Q: What does r²SCAN give for RbAlO2 in Fd-3m?
A: The crystal density is 3.71 g/cc.

Task: estimate the r2SCAN+rVV10 result for AgBr2Li in No. 123.
Answer: crystal density 5.05 g/cc and cohesive energy per atom 3.00 eV per atom

Q: What does r²SCAN give for HfRu3Ti4 in No. 229?
A: The crystal density is 9.06 g/cc, the cohesive energy per atom is 5.96 eV per atom and the density of states at the Fermi level is 0.879 per eV per atom.

Task: estimate the r2SCAN+rVV10 result for BaBr3Tl in No. 148.
Answer: crystal density 4.78 g/cc, ΔE vs. competing phases 106 meV/atom and cohesive energy per atom 3.61 eV per atom

Task: estimate the r²SCAN result for AsCs2F6Na in No. 225.
Answer: crystal density 4.55 g/cc, ΔE vs. competing phases 52 meV/atom and cohesive energy per atom 3.75 eV per atom

Task: estimate the PBE result for BeNi2Ti in No. 225.
Answer: crystal density 6.33 g/cc, ΔE vs. competing phases 36 meV/atom, cohesive energy per atom 5.03 eV per atom and density of states at the Fermi level 0.71 per eV per atom

Q: What does r²SCAN give for BeLi2S4Si in No. 121?
A: The crystal density is 2.12 g/cc, the ΔE vs. competing phases is 51 meV/atom and the cohesive energy per atom is 4.10 eV per atom.

Q: What does r²SCAN give for IrRbS2 in No. 160?
A: The crystal density is 6.68 g/cc, the ΔE vs. competing phases is 6 meV/atom and the cohesive energy per atom is 4.28 eV per atom.

Task: estimate the r²SCAN result for CuN3 in No. 141.
Answer: crystal density 3.48 g/cc, ΔE vs. competing phases 615 meV/atom and cohesive energy per atom 3.96 eV per atom
Experiment gives CuN3 (I41/a) a density of 3.26 g/cm³.

Q: What does r²SCAN give for LuZrGe in I4/mmm?
A: The crystal density is 8.59 g/cc, the ΔE vs. competing phases is 54 meV/atom, the cohesive energy per atom is 5.37 eV per atom and the density of states at the Fermi level is 0.89 per eV per atom.

Task: estimate the r²SCAN result for LiO4SiY in No. 33.
Answer: crystal density 3.73 g/cc, ΔE vs. competing phases 16 meV/atom and cohesive energy per atom 6.36 eV per atom

Task: estimate the r²SCAN result for NaPb2Tm in No. 139.
Answer: crystal density 9.41 g/cc and density of states at the Fermi level 0.356 per eV per atom

Q: What does r2SCAN+rVV10 give for Pd3H4 in R-3m?
A: The crystal density is 8.97 g/cc, the ΔE vs. competing phases is 46 meV/atom, the cohesive energy per atom is 3.29 eV per atom and the density of states at the Fermi level is 0.18 per eV per atom.

Task: estimate the PBE result for ScZr2ON2 in I4/mmm.
Answer: crystal density 6.32 g/cc, ΔE vs. competing phases 45 meV/atom, cohesive energy per atom 7.16 eV per atom and density of states at the Fermi level 0.31 per eV per atom

Task: estimate the r2SCAN+rVV10 result for Br2Cd in No. 186.
Answer: crystal density 5.24 g/cc, ΔE vs. competing phases -110 meV/atom and cohesive energy per atom 2.48 eV per atom
As measured, Br2Cd (C19, R-3m) has a density of 5.192 g/cm³. As measured, Br2Cd (R-3m) has a cohesive energy of 2.25 eV per atom (heats of formation).

Task: estimate the r²SCAN result for Ag2ReSc2 in No. 139.
Answer: crystal density 9.02 g/cc, cohesive energy per atom 4.45 eV per atom and density of states at the Fermi level 0.631 per eV per atom